displacement of one H₂O from [Ni(H₂O)₆]²⁺(aq) by C₄H₄O₆²⁻(aq) to form [Ni(C₄H₄O₆)(H₂O)₅](aq), ligand, in any protonation state: L-tartrate | PBE0-D3(BJ)/SMD//B3LYP-D4 with 12 explicit outer waters (remark: the same calculation in ωB97M-V/SMD missed its lab check; the method's mean absolute error on like measurements is 2.2 log units) | log K for binding at 25 °C: 7.1
aqueous equilibrium [CeF5(H2O)2]⁻ + F⁻ ⇌ [CeF6]²⁻ + 2 H2O | PBE0-D3(BJ)/SMD//B3LYP-D4 with 12 explicit outer waters (remark: the same calculation in ωB97M-V/SMD missed its lab check; the method's mean absolute error on like measurements is 2.2 log units) | log K for binding at 25 °C: 0.0